Calculated properties

[CAM-B3LYP] SbPSSe2 (space group Cm, #8) (remark: doubtful): calculated band gap = 3.1 eV
[MACE-MPA-0 (machine-learned potential)] Zr2Co2Sn (space group Cmmm, #65): formation energy = -0.4 eV per atom
[HISS+SOC] Hf2Ge (space group I4/mcm, #140), +4.5% uniaxial strain along [100]: volume = 20 Å³ per atom
[HISS] VPd2Pt (space group P4/mmm, #123), -1.6% biaxial strain in the (100) plane: calculated band gap = 0.0 eV